First-principles data

| Crystal | Space group | System | Method | Remark | Result | observed |
|---|---|---|---|---|---|---|
| rhombohedral LiLaAg2 | R-3m | - | mBEEF | - | computed VBM–CBM gap 0.00 eV | - |
| tetragonal LiNaGa2S4 | I-4 | - | PBE0 | - | average volume per atom 21.7 Å³/atom | - |
| rhombohedral zinc gallium telluride | R-3m | - | rVV10 | without LO-TO splitting | highest-frequency Γ mode without LO–TO splitting 229 1/cm | - |
| CoCu5 | P4/mmm | +1.5% uniaxial strain along [001] | TASK | doubtful: the run may have ended in a false, metastable or unconverged electronic or spin state | largest atomic spin magnetic moment 2.016 μ_B | - |
| cubic RuAuZnSn | F-43m | - | r2SCAN | - | density ρ 12.28 g/cm^3; mean nearest-neighbour distance 2.767 angstrom; unit cell dimension a 6.389 angstrom; average of the 8 shortest interatomic distances from the Au site 2.767 angstrom | - |
| orthorhombic SrAgAsO4 | Cmcm | - | PBEsol+D3(BJ) | doubtful: it includes the strain energy of another functional's geometry | formation energy -1.63 eV per atom | - |
| B2 CoFe | - | - | r²SCAN+SOC | - | electronic DOS in a window of about ±0.2 eV centered on the Fermi energy 0.362 states/eV per atom; largest atomic spin magnetic moment 3.038 μ_B; maximum absolute m_orb over all atomic sites 0.060 μ_B | ordered moment 3.05 μB (ordered CsCl type, for Fe, approximate) |
| SrBaBr2 | R-3m | on the lattice of SrCaBr2 | r2SCAN | - | mean nearest-neighbour distance 3.072 angstrom; average of the 2 shortest interatomic distances from the Ba site 3.231 angstrom | - |
| monoclinic Ba3MoO6 | C2/m | under biaxial strain of +1.5% in the (001) plane, other dimensions fixed | r2SCAN | - | lowest zone-center optical phonon frequency (negative if imaginary) 57.44 1/cm; mean electronic dielectric constant ε∞ 4.421; long-wavelength index of refraction (isotropic average) 2.103 | - |
| trigonal Sn2PtS3Se3 | P3m1 | [0001] axis strained uniaxially by +1.2% | HSE06+D3(BJ) | - | computed smallest direct gap 1.973 eV; total energy per atom referenced to zero strain 0.238 meV atom⁻¹; stress along the uniaxial loading direction (positive for tension) 0.366 GPa | - |
| orthorhombic thallium(I) orthovanadate | Imm2 | +1.5% uniaxial deformation along [100], cell otherwise fixed | GW (G0W0@HSE06) | doubtful: the step to a band edge, which was taken from another method's bands, may not hold here | computed VBM–CBM gap 3.80 eV | - |
| Hf2TiNbN | P4/mmm | - | SevenNet-0 (machine-learned potential) | - | shear modulus (VRH average) 44.32 GPa; Young's modulus (Voigt–Reuss–Hill average) 120.4 GPa; elastic stiffness c11 248.0 GPa; elastic stiffness c12 104.0 GPa; elastic stiffness c13 100.8 GPa; elastic stiffness c33 180.5 GPa | - |
| cubic V3Al | Pm-3n | [110] axis strained uniaxially by +0.75% | MACE-MPA-0 (machine-learned potential) | - | total energy per atom referenced to zero strain 0.049 meV atom⁻¹; stress along the uniaxial loading direction (positive for tension) 0.442 GPa | - |
| CoPt3Si8 | Pm-3m | - | r²SCAN+rVV10 | - | electronic DOS in a window of about ±0.4 eV centered on the Fermi energy 0.161 states/eV per atom | - |
| trigonal Na2ThP2 | P-3m1 | [0001] axis strained uniaxially by +1.5% | r2SCAN | - | average volume per atom 24.8 Å³/atom | - |
| monoclinic ordered HgBr1.5I0.5 | Cm | at 1 GPa | r²SCAN+D3(BJ) | - | average volume per atom 31.8 Å³/atom | - |
| triclinic SeTe2 | P1 | under biaxial strain of +1% in the (001) plane, other dimensions fixed | HSE06+D3 | without LO-TO splitting | highest-frequency Γ mode without LO–TO splitting 196 1/cm | - |
| Na2CdCl2Br2 | I4/mmm | - | SOGGA | - | formation energy -1.30 eV per atom | - |
| Al7As5Sb2 | I-4m2 | - | AM05 | - | mh* (harmonic average over directions) 0.234 m_e | - |
| tetragonal Ag2As | P4/nmm | - | r2SCAN | - | electronic DOS in a window of about ±0.2 eV centered on the Fermi energy 0.405 states/eV per atom; isotropically averaged Drude plasma energy 5.557 eV; in-plane Drude plasma frequency 5.949 eV; ħω_p,c 4.677 eV; ρ0λ averaged over transport directions 12.41 10⁻¹⁶ Ω m²; ρ0λ within the basal plane 11.18 10⁻¹⁶ Ω m² | - |
| tetragonal Ti3Mo5 | P-4m2 | - | r2SCAN | - | intrinsic resistivity at 300 K 22.1 micro-ohm cm | - |
| BaIrNiCu | R3m | - | HSE06 | - | average volume per atom 20.9 Å³/atom | - |
| In2Al2As3Bi | Amm2 | - | PET-OMAD-S (machine-learned potential) | - | average volume per atom 27.5 Å³/atom | - |
| tetragonal ZrRu4Al3 | P4/mmm | - | LDA | - | average volume per atom 13.9 Å³/atom | - |